Computed values

HSE06 predicts that the nitrogen–molybdenum complex (N_O–Mo_In) in bixbyite indium(III) oxide (charge +1, spin 1/2, on the In site with 6 O at a mean 2.19 Å, about C1 symmetry, nucleus: In with 5 O at 2.16 to 2.19 Å and 1 N at 2.40 Å, 3.31 Å from the atom with the most spin) (remark: the isotropic part lacks core polarization) has a smallest-magnitude principal value of the ¹¹⁵In hyperfine tensor of 43.0 MHz, a ¹¹⁵In A-tensor principal component (middle in magnitude) of 44.8 MHz and an A(¹¹⁵In) principal value (largest in magnitude) of 45.9 MHz.

HSE06 gives the sulfur–oxygen complex (S_P–O_P) in zinc-blende indium(III) phosphide (F-43m) (charge +1, spin 1/2, about Cs symmetry, nucleus: In with 1 O at 2.31 Å and 3 P at 2.56 to 2.58 Å, 3.73 Å from the atom with the most spin) (remark: this charge is never the stable one; the isotropic part lacks core polarization) a smallest-magnitude principal value of the ¹¹⁵In hyperfine tensor of 382 MHz, a ¹¹⁵In A-tensor principal component (middle in magnitude) of 382 MHz and an A(¹¹⁵In) principal value (largest in magnitude) of 451 MHz.